Computed values

At the r²SCAN+rVV10 with HSE06 band edges level, Mg on Tb's site in CsTbZnSe3 (space group Cmcm) (remark: further charges may be stable) shows a PL band width W(300 K) for electron capture by the 0 state of 0.53 eV.
At the r²SCAN with HSE06 band edges level, La on the Ca site in Ca4Nb2O9 (space group No. 14) (4e site (0.29, 0.5, 0.77)) (remark: further charges may be stable) shows a PL FWHM (300 K, hole capture, initial charge 0) of 0.64 eV.